Within r²SCAN-D4/SMD//B3LYP-D4, the aqueous cleavage of the Si-N bond of the silicon-rich nitride cluster model Si(SiH3)(NH2)2-NHSiH3 by HF (3 further explicit waters, etchant at 1 mol/L, associative path) (remark: this method missed its lab check) is found to have a Gibbs free energy change at 25 °C from the separated reactants to transition state 1 (Si-F bond-forming step) of 5.3 kJ/mol. Within ωB97M-V/SMD//B3LYP-D4, the aqueous oxidation of the Si-H bond of Si(SiH3)2F-H (a cluster model of silicon) by ClO⁻ (3 further explicit waters, etchant at 1 mol/L, multistep oxidation) (remark: this method missed its lab check; no saddle was found, so a constrained structure stands in for it) is found to have a Gibbs free energy change at 25 °C from the separated reactants to transition state 1 (Si-O bond-forming step) of 38.6 kJ/mol. the aqueous oxidation of the Si-H bond of SiH2(NH2)-H (a cluster model of hydrogen-rich nitride or polysilazane) by peracetic acid (3 further explicit waters, etchant at 1 mol/L, multistep oxidation) was studied in r²SCAN-D4/SMD//B3LYP-D4 (remark: this method missed its lab check; no saddle was found, so a constrained structure stands in for it), where its Gibbs free energy change at 25 °C from the separated reactants to transition state 1 (Si-O bond-forming step) equals 31.4 kJ/mol. Ge-O bond breaking in the cluster Ge(GeH3)3-OGeH3, modelling the native oxide of germanium, by HF in aqueous solution (3 further explicit waters, etchant at 1 mol/L, associative path) was studied in PBE0-D3(BJ)/SMD//B3LYP-D4 (remark: this method missed its lab check; no saddle was found, so a constrained structure stands in for it), where its Gibbs free energy change at 25 °C from the separated reactants to transition state 1 (Ge-F bond-forming step) equals 73.1 kJ/mol and its ΔG of TS2 vs. separated reactants (Ge–O cleavage, 25 °C) equals 28.1 kJ/mol. Within LC-ωPBE-D3(BJ)/SMD//B3LYP-D4, the aqueous oxidation of the Si-Si bond of Si(SiH3)(OH)2-SiH3 (a cluster model of silicon) by HO2⁻ (1 further explicit water, etchant at 1 mol/L, multistep oxidation) (remark: this method missed its lab check; no saddle was found, so a constrained structure stands in for it; with so few waters the separated reactants lie too high, so the etchant seems too reactive) is found to have a Gibbs free energy change at 25 °C from the separated reactants to transition state 1 (Si-O bond-forming step) of 19.2 kJ/mol. the aqueous oxidation of the Si-H bond of Si(SiH3)(PH2)(OH)-H (a cluster model of silicon with phosphorus) by peracetic acid (3 further explicit waters, etchant at 1 mol/L, multistep oxidation) was studied in ωB97M-V/SMD//B3LYP-D4 (remark: this method missed its lab check; in ωB97M-V/SMD it lies below a neighboring minimum, so is no barrier from that side), where its free energy of TS1 (Si–O formation with H transfer) relative to the isolated reactants at 25 °C equals 65.8 kJ/mol. Within PBE0-D3(BJ)/SMD//B3LYP-D4, the aqueous-phase OH⁻ + Ge(OGeH3)(GeH3)2-GeH3 step cleaving the Ge-Ge bond (cluster representation of germanium with native oxide) (3 further explicit waters, etchant at 1 mol/L, direct path with no adduct) (remark: this method missed its lab check; no saddle was found, so a constrained structure stands in for it) is found to have a Gibbs energy at 25 °C of transition state 1 (Ge–O formation with Ge–Ge scission) with respect to the infinitely separated reactants of 82.7 kJ/mol. Within PBE0-D3(BJ)/SMD//B3LYP-D4, the wet-etch reaction in which aqueous OH⁻ breaks the Ge-Ge bond of germanium modeled as a GeH2(GeH3)-GeH3 cluster (1 further explicit water, etchant at 1 mol/L, direct path with no adduct) (remark: this method missed its lab check; no saddle was found, so a constrained structure stands in for it; with so few waters the separated reactants lie too high, so the etchant seems too reactive) is found to have a Gibbs energy at 25 °C of transition state 1 (Ge–O formation with Ge–Ge scission) with respect to the infinitely separated reactants of 69.9 kJ/mol. Within r²SCAN-D4/SMD//B3LYP-D4, the breaking of the Ge-O bond in a cluster model of SiGe oxide, Ge(OH)F2-OSiH3, on reaction with HF in the aqueous phase (3 further explicit waters, etchant at 1 mol/L, associative path) (remark: this method missed its lab check) is found to have a G_rel of the 1st TS (Ge–F formation with 2-fold H transfer, 25 °C, separated reactants as reference) of 15.3 kJ/mol, a ΔG(INT1, adduct) at 25 °C relative to separated reactants of -22.3 kJ/mol, a Gibbs free energy ΔG at 25 °C of the second transition state, in which the Ge–O bond forms and hydrogen is transferred, referenced to infinitely separated reactants of -8.6 kJ/mol, a free energy of intermediate 2 (an adduct) with respect to the isolated reactants at 25 °C of -38.1 kJ/mol, a Gibbs free energy change at 25 °C from the separated reactants to the third transition state (2 H transfers) of -20.8 kJ/mol and a Gibbs free energy of the third intermediate (adduct) relative to the separated reactants at 25 °C of -19.8 kJ/mol. Within r²SCAN-D4/SMD//B3LYP-D4, the aqueous cleavage of the Si-Si bond of Si(OSiH3)2(SiH3)-SiH3 (a cluster model of silicon under its native oxide) by F⁻ (3 further explicit waters, etchant at 1 mol/L, associative path) (remark: this method missed its lab check; no saddle was found, so a constrained structure stands in for it; in ωB97M-V/SMD it lies below a neighboring minimum, so is no barrier from that side) is found to have a Gibbs free energy change at 25 °C from the separated reactants to transition state 1 (Si-F bond-forming step) of 21.3 kJ/mol.